The (11-20) face of Bi<sub>6</sub>IrO<sub>12</sub> (R-3) was studied in GGA-PBEsol, where its ionization potential equals 4.30 eV.

Within r²SCAN, MnC₆H₂O₄N₂·2H₂O (100) (P1̄) is found to have an ionization potential of 4.49 eV.

Within r²SCAN+rVV10, the (111) face of Sr<sub>2</sub>CeO<sub>4</sub> (Pbam) is found to have an ionization potential of 4.29 eV.

The (0001) face of Mg<sub>3</sub>In<sub>2</sub>Se<sub>6</sub> (R-3m) was studied in r²SCAN+rVV10, where its ionization potential equals 5.47 eV.

Within r²SCAN, the (001) face of ZnSnF<sub>4</sub> (P-1) is found to have an ionization potential of 6.10 eV.

Within r²SCAN+U, the (01-12) face of corundum-type Cr<sub>2</sub>O<sub>3</sub> is found to have an ionization potential of 5.43 eV.

Within r²SCAN, the (001) surface of RbGe3As3 (Pnma) is found to have an ionization potential of 3.00 eV.

Within r²SCAN, the (001) surface of orthorhombic CaHfO3 (Pnma) is found to have an ionization potential of 6.14 eV.